| Formula | Space group | System | Method | Remark | Result |
|---|---|---|---|---|---|
| Ca<sub>3</sub>Mg<sub>2</sub>Li<sub>2</sub>P<sub>4</sub> | P-3m1, no. 164 | - | MACE-MPA-0+D3(BJ) (machine-learned potential) | - | elastic constant C<sub>44</sub> 47.34 GPa; ν<sub>VRH</sub> 0.211; aggregate compressional wave velocity V<sub>P</sub> 7.080 km s⁻¹; transverse elastic wave velocity in the polycrystal 4.283 km s⁻¹; θ<sub>D</sub> from elastic constants 525.2 K |
| ZnLi2SiTe4 | I-42m | - | PET-OMat-S (machine-learned potential) | - | lowest zone-centre optic mode frequency (negative when imaginary) 56.10 cm^-1 |
| YbFCl | P4/nmm | at 3 GPa | TASK | doubtful | hole conductivity effective mass (directional harmonic mean) 1.426 m_0 |
| MgTi<sub>2</sub>N | C2/m, no. 12 | - | PET-OMat-S (machine-learned potential) | doubtful | Voigt–Reuss–Hill shear modulus 58.19 GPa; E<sub>VRH</sub> 145.9 GPa; ν<sub>VRH</sub> 0.254; aggregate compressional wave velocity V<sub>P</sub> 6.832 km s⁻¹; transverse elastic wave velocity in the polycrystal 3.923 km s⁻¹; θ<sub>D</sub> from elastic constants 529.4 K |
| TaRuFeIn | F-43m | - | PET-OMat-S (machine-learned potential) | - | Voigt–Reuss–Hill shear modulus 99.69 GPa; E<sub>VRH</sub> 257.1 GPa; elastic constant C<sub>11</sub> 321.3 GPa; elastic constant C<sub>12</sub> 145.1 GPa; elastic constant C<sub>44</sub> 108.3 GPa; ν<sub>VRH</sub> 0.290 |
| Mg<sub>4</sub>HgPbSe<sub>4</sub>Te<sub>2</sub> | Cm, no. 8 | +3% biaxial (010) strain at constant perpendicular cell length | LDA | - | hole conductivity effective mass (directional harmonic mean) 0.844 m_0 |
| Cd3Hg2SeTe4 | R3m | - | SevenNet-0 (machine-learned potential) | - | incompressibility 35 GPa |
| MoIr3Mn2 | C2/m | - | MACE-MPA-0 (machine-learned potential) | not the ground state | incompressibility 203 GPa |
| RbZnP | P-6m2, no. 187 | - | GGA-PBEsol | - | θ<sub>D</sub> from elastic constants 291.9 K |
| Li<sub>2</sub>TlGaSe<sub>4</sub> | I-42m, no. 121 | - | r²SCAN | - | average volume per atom 25.0 A^3/atom |
| TiW<sub>2</sub>Mo<sub>4</sub>Al | R3m, no. 160 | R3m configuration, 75% heteroatomic pairs | rMS-RPBEl | - | D(E) averaged from about 0.4 eV below to about 0.4 eV above E<sub>F</sub> 0.826 states/eV per atom |
| Rb<sub>2</sub>AgP | Cmcm, no. 63 | - | MS-PBEl | - | formation energy per atom -0.31 eV per atom |
| Nb<sub>3</sub>WCo<sub>8</sub>Al<sub>4</sub> | Pm-3m, no. 221 | - | GGA-PBEsol | - | formation energy per atom -0.39 eV per atom |
| Au2CoGeS4 | Pmn21 | - | HSE | not the ground state | magnetization M 0.38 Bohr magnetons per atom |
| Ba<sub>2</sub>AgAu<sub>4</sub>Sb<sub>3</sub> | P-4m2, no. 115 | uniaxial strain ε = +1.5% along [110] | r²SCAN | - | cell length a 4.874 Å; lattice parameter c 10.98 Å; crystallographic density D<sub>x</sub> 9.776 g/cm³; average nearest-neighbor distance 2.932 Å; shortest center-to-vertex distance in the Ag coordination polyhedron 2.789 Å; longest Ag–X distance (X = first-shell neighbor) 2.789 Å |
| Pb<sub>3</sub>P<sub>2</sub>Se<sub>6</sub> | P-3, no. 147 | uniaxial strain ε = -1% along [1-100] | r²SCAN | - | m<sub>e</sub>* 0.42 m_0 |
| Mg<sub>4</sub>La<sub>4</sub>Zn<sub>3</sub>CdIn<sub>4</sub> | P-43m, no. 215 | - | r²SCAN | - | incompressibility 51 GPa |
| Ta<sub>2</sub>Pt<sub>2</sub>S<sub>6</sub>TeSe | Cm, no. 8 | - | GGA-PBEsol | - | D(E) averaged from about 0.4 eV below to about 0.4 eV above E<sub>F</sub> 0.366 states/eV per atom |
| HfTi<sub>2</sub>Zn<sub>2</sub>Al<sub>2</sub> | C2/m, no. 12 | under biaxial strain of +1.5% in the (001) plane | HSE | - | average volume per atom 16.9 A^3/atom |
| MgCd<sub>2</sub>Cl<sub>6</sub> | C2/m, no. 12 | - | r²SCAN | - | computed direct band gap 4.591 eV |
| Fe3Al2Si | P-3m1 | +2% biaxial strain in the (0001) plane | r²SCAN | doubtful | magnetization M 0.19 Bohr magnetons per atom |
| ordered PbSi<sub>0.25</sub>Ge<sub>0.75</sub> | Pmm2, no. 25 | at the lattice parameters of Sn<sub>4</sub>SiGe<sub>3</sub> | optB86b-vdW | - | computed energy gap 0.00 eV |
| SnSi<sub>3</sub>Sb<sub>4</sub>S<sub>4</sub> | P1, no. 1 | - | PET-OMat-S+D3(BJ) (machine-learned potential) | - | incompressibility 22 GPa |
| WRuCu | I4mm, no. 107 | - | GGA-PBEsol | - | D(E) averaged from about 0.2 eV below to about 0.2 eV above E<sub>F</sub> 0.938 states/eV per atom; average Fermi velocity 2.165 10⁵ m/s |
| Li<sub>2</sub>SiSO<sub>6</sub> | R3, no. 146 | - | GGA-PBEsol | - | m<sub>e</sub>* 0.97 m_0 |
| TiNiGe | P-62m, no. 189 | - | PET-OMat-S (machine-learned potential) | - | elastic constant C<sub>44</sub> 97.00 GPa; ν<sub>VRH</sub> 0.300; aggregate compressional wave velocity V<sub>P</sub> 5.900 km s⁻¹; transverse elastic wave velocity in the polycrystal 3.152 km s⁻¹; θ<sub>D</sub> from elastic constants 435.2 K |
| ZrFe<sub>4</sub>Al<sub>8</sub> | I4/mmm, no. 139 | at p = 5 GPa | r²SCAN+rVV10 | - | average volume per atom 13.5 A^3/atom |
| BaNa4Y4 | I4/mmm | - | GGA-PBEsol | - | D(E) averaged from about 0.2 eV below to about 0.2 eV above E<sub>F</sub> 1.358 states/eV per atom; elastic constant C<sub>11</sub> 43.40 GPa; elastic constant C<sub>12</sub> -0.55 GPa; elastic constant C<sub>13</sub> 16.15 GPa; elastic constant C<sub>33</sub> 27.65 GPa; elastic constant C<sub>44</sub> 11.25 GPa |
| Ir7Mn2 | P-31m | - | PET-OMat-S (machine-learned potential) | not the ground state; without LO-TO splitting | maximum zone-center phonon frequency (no LO-TO splitting) 247 cm^-1 |
| PbPtN | P42/mmc | - | SevenNet-l3i5 (machine-learned potential) | - | elastic constant C<sub>11</sub> 199.9 GPa; elastic constant C<sub>12</sub> 120.5 GPa; elastic constant C<sub>13</sub> 59.65 GPa; elastic constant C<sub>33</sub> 79.28 GPa; elastic constant C<sub>44</sub> -12.75 GPa |
| Ca<sub>3</sub>In | Cmcm, no. 63 | - | MACE-MPA-0 (machine-learned potential) | - | incompressibility 24 GPa |
| MnWC<sub>2</sub> | P6<sub>3</sub>/mmc, no. 194 | at the lattice parameters of MnWN<sub>2</sub> | r²SCAN | - | D(E) averaged from about 0.2 eV below to about 0.2 eV above E<sub>F</sub> 0.218 states/eV per atom; maximum local spin moment 3.125 μB |